Computed values

* Zr2Te (space group P-3m1): SevenNet-l3i5 (machine-learned potential) (remark: without LO-TO splitting) highest phonon wavenumber at q = 0 (without LO–TO splitting) 209 cm-1
* BaSrZnMoO6 (space group F-43m): GGA-PBEsol (remark: without LO-TO splitting) highest phonon wavenumber at q = 0 (without LO–TO splitting) 802 cm-1
* HfSn4S6Se4 (space group P3m1), +0.75% biaxial strain in the (0001) plane: PET-OMat-S+D3(BJ) (machine-learned potential) (remark: without LO-TO splitting) highest phonon wavenumber at q = 0 (without LO–TO splitting) 341 cm-1
* KNO2 (space group Imm2): GGA-PBEsol (remark: without LO-TO splitting) highest phonon wavenumber at q = 0 (without LO–TO splitting) 1330 cm-1